Task: estimate the r2SCAN result for hexagonal N2 P1 S1 Ti4 (space group P-6m2, No. 187).
Answer: ⟨V_Bader⟩(Ti) 8.7 Å^3, ⟨V_Bader⟩(P) 19.4 Å^3, ⟨V_Bader⟩(N) 11.9 Å^3 and ⟨V_Bader⟩(S) 18.9 Å^3

Q: What does r2SCAN give for hexagonal Ba1 Ga1 O7 Sc1 Zn3 (space group P63mc, No. 186)?
A: The ⟨V_Bader⟩(Ba) is 24.3 Å^3, the ⟨V_Bader⟩(Zn) is 10.2 Å^3, the ⟨V_Bader⟩(Sc) is 8.5 Å^3, the ⟨V_Bader⟩(Ga) is 8.5 Å^3 and the ⟨V_Bader⟩(O) is 13.7 Å^3.

Task: estimate the r2SCAN result for tetragonal Cr1 Mn2 V3 (space group P4/mmm, No. 123).
Answer: ⟨V_Bader⟩(V) 11.3 Å^3, ⟨V_Bader⟩(Cr) 13.8 Å^3 and ⟨V_Bader⟩(Mn) 14.6 Å^3

Task: estimate the r2SCAN result for monoclinic Au2 Ba6 Pt1 (space group P21/c, No. 14).
Answer: ⟨V_Bader⟩(Ba) 42.2 Å^3, ⟨V_Bader⟩(Pt) 43.1 Å^3 and ⟨V_Bader⟩(Au) 51.5 Å^3

Q: What does r2SCAN give for Sc4MgPdCu2 (space group R-3m)?
A: The ⟨V_Bader⟩(Sc) is 12.6 Å^3, the ⟨V_Bader⟩(Mg) is 9.1 Å^3, the ⟨V_Bader⟩(Pd) is 28.9 Å^3 and the ⟨V_Bader⟩(Cu) is 30.0 Å^3.

Q: What does r2SCAN give for orthorhombic Pt4 Sc2 Si3 (space group Cmce, No. 64)?
A: The ⟨V_Bader⟩(Sc) is 10.6 Å^3, the ⟨V_Bader⟩(Pt) is 22.0 Å^3 and the ⟨V_Bader⟩(Si) is 10.8 Å^3.

Task: estimate the r2SCAN result for hexagonal Cu1 La1 Pb1 (space group P63/mmc, No. 194).
Answer: ⟨V_Bader⟩(La) 24.1 Å^3, ⟨V_Bader⟩(Cu) 19.7 Å^3 and ⟨V_Bader⟩(Pb) 33.8 Å^3

Task: estimate the r2SCAN result for tetragonal Ni4 Ta1 Ti1 (space group P4/mmm, No. 123).
Answer: ⟨V_Bader⟩(Ti) 9.4 Å^3, ⟨V_Bader⟩(Ta) 12.8 Å^3 and ⟨V_Bader⟩(Ni) 13.3 Å^3

Task: estimate the r2SCAN+rVV10 result for LiBaHoTe3 (space group Cmcm).
Answer: ⟨V_Bader⟩(Li) 3.7 Å^3, ⟨V_Bader⟩(Ba) 28.7 Å^3, ⟨V_Bader⟩(Ho) 17.4 Å^3 and ⟨V_Bader⟩(Te) 46.7 Å^3

Q: What does r2SCAN+rVV10 give for trigonal Br7 Cl1 Pu3 (space group P3m1, No. 156)?
A: The ⟨V_Bader⟩(Pu) is 22.3 Å^3, the ⟨V_Bader⟩(Br) is 40.8 Å^3 and the ⟨V_Bader⟩(Cl) is 32.0 Å^3.

Task: estimate the r2SCAN+rVV10 result for monoclinic ordered Rb1.5Na0.5NpSe3 (space group C2/m, No. 12).
Answer: ⟨V_Bader⟩(Rb) 28.6 Å^3, ⟨V_Bader⟩(Na) 9.9 Å^3, ⟨V_Bader⟩(Np) 20.6 Å^3 and ⟨V_Bader⟩(Se) 39.2 Å^3

Q: What does r2SCAN give for tetragonal Ga3 Ge4 Sr2 Zn1 (space group P-4m2, No. 115)?
A: The ⟨V_Bader⟩(Sr) is 19.5 Å^3, the ⟨V_Bader⟩(Zn) is 18.0 Å^3, the ⟨V_Bader⟩(Ga) is 19.2 Å^3 and the ⟨V_Bader⟩(Ge) is 25.0 Å^3.

Q: What does r2SCAN give for tetragonal ordered ZrTiSb0.5As0.5 (space group I4mm, No. 107)?
A: The ⟨V_Bader⟩(Zr) is 17.0 Å^3, the ⟨V_Bader⟩(Ti) is 13.4 Å^3, the ⟨V_Bader⟩(Sb) is 29.3 Å^3 and the ⟨V_Bader⟩(As) is 24.8 Å^3.

Task: estimate the r2SCAN result for rhombohedral Ba2 Ni1 Rh1 Zn6 (space group R-3m, No. 166).
Answer: ⟨V_Bader⟩(Ba) 27.3 Å^3, ⟨V_Bader⟩(Ni) 17.8 Å^3, ⟨V_Bader⟩(Rh) 23.4 Å^3 and ⟨V_Bader⟩(Zn) 19.7 Å^3

Q: What does r2SCAN+rVV10 give for monoclinic ordered Na1.5Li0.5ThTe3 (space group C2/m, No. 12)?
A: The ⟨V_Bader⟩(Na) is 10.2 Å^3, the ⟨V_Bader⟩(Li) is 4.6 Å^3, the ⟨V_Bader⟩(Th) is 23.8 Å^3 and the ⟨V_Bader⟩(Te) is 50.5 Å^3.

Task: estimate the r2SCAN result for orthorhombic B6 Fe1 Sc2 (space group Pbam, No. 55).
Answer: ⟨V_Bader⟩(Sc) 9.0 Å^3, ⟨V_Bader⟩(Fe) 10.0 Å^3 and ⟨V_Bader⟩(B) 8.8 Å^3

Q: What does r2SCAN give for orthorhombic Ir1 Ti6 Zn1 (space group Amm2, No. 38)?
A: The ⟨V_Bader⟩(Ti) is 13.3 Å^3, the ⟨V_Bader⟩(Ir) is 29.0 Å^3 and the ⟨V_Bader⟩(Zn) is 20.3 Å^3.

Q: What does r2SCAN give for monoclinic Gd1 La15 O24 (space group C2, No. 5)?
A: The ⟨V_Bader⟩(La) is 20.1 Å^3, the ⟨V_Bader⟩(Gd) is 16.0 Å^3 and the ⟨V_Bader⟩(O) is 17.1 Å^3.

Task: estimate the r2SCAN result for Fe2CoAl (space group F-43m).
Answer: ⟨V_Bader⟩(Fe) 12.8 Å^3, ⟨V_Bader⟩(Co) 14.9 Å^3 and ⟨V_Bader⟩(Al) 6.1 Å^3

Q: What does r2SCAN give for YMgCo (space group C2/m)?
A: The ⟨V_Bader⟩(Y) is 19.7 Å^3, the ⟨V_Bader⟩(Mg) is 18.5 Å^3 and the ⟨V_Bader⟩(Co) is 27.2 Å^3.

Q: What does r2SCAN give for trigonal P1 Si6 V10 (space group P-31m, No. 162)?
A: The ⟨V_Bader⟩(V) is 10.2 Å^3, the ⟨V_Bader⟩(Si) is 16.7 Å^3 and the ⟨V_Bader⟩(P) is 16.3 Å^3.

Q: What does r2SCAN give for monoclinic Au4 Bi1 Ga1 (space group C2/m, No. 12)?
A: The ⟨V_Bader⟩(Au) is 22.3 Å^3, the ⟨V_Bader⟩(Ga) is 12.4 Å^3 and the ⟨V_Bader⟩(Bi) is 26.2 Å^3.

Q: What does r2SCAN+rVV10 give for orthorhombic technetium tribromide (space group Pmmn, No. 59)?
A: The ⟨V_Bader⟩(Tc) is 14.3 Å^3 and the ⟨V_Bader⟩(Br) is 31.6 Å^3.

Q: What does r2SCAN give for hexagonal Ag3 Zn1 (space group P63/mmc, No. 194)?
A: The ⟨V_Bader⟩(Ag) is 17.4 Å^3 and the ⟨V_Bader⟩(Zn) is 13.7 Å^3.